monoclinic PtI3 (platinum triiodide) in C2/c by r2SCAN+rVV10 with HSE06 band edges → EC − EF at the n-type dopability limit -0.36 eV